Calculated properties

According to r2SCAN, YAgOSe (P4/nmm) has a heat of formation of -2.2 eV per atom.

At the r2SCAN level, barium chromium ruthenium oxide (Ba2CrRuO6) (P63mc) shows a heat of formation of -2.3 eV per atom.

At the r2SCAN+rVV10 level, (NH4)2(I2)I2 (C2/m) shows a heat of formation of -0.4 eV per atom.

According to r2SCAN+rVV10, Ba3SbI3 (Pmma) has a heat of formation of -1.8 eV per atom.